First-principles data

Calculations on the gas-phase reaction SiH3(dmp) → SiH3 + dmp (dmp: 3-dimethylaminopropyl) with r²SCAN-D4//PBE0-D3(BJ) (remark: not checked against measurements) yield a bond dissociation enthalpy at 298 K of 328.2 kJ/mol. Calculations on Ba-substituted polar orthorhombic HfO2 with Ba on 6.25% of cation sites and 3.12% of the O sites vacant to compensate it (stress-free, one quasi-random Hf30Ba2O62 cell, single domain, axis 1 the long one and 3 along the polarization as counted from fluorite) with r²SCAN+rVV10 (remark: not checked against measurements) yield an elastic constant C44 of 92 GPa, an elastic constant C55 of 84 GPa and an elastic constant C66 of 112 GPa. With HSE06, we obtain for interstitial hydrogen in amorphous indium gallium zinc oxide (In:Ga:Zn = 3:2:1) (mean over sites, Fermi level at the conduction band minimum, against ½H2) (remark: a learned potential made the glass; not checked against measurements) a formation energy (charge +1) of -0.82 eV and a formation energy (charge -1, counting only the hydride at -1) of 1.24 eV. With optB88-vdW//rev-vdW-DF2, we obtain for the reaction Al(N(CH3)2)(EtCp)* → Al(EtCp)* + N(CH3)2* on Al-terminated RuAl(100) (remark: the same calculation in rev-vdW-DF2 missed its lab check; the top lies below the separated reactants or products) an activation barrier from the adsorbed reactant of 0.91 eV.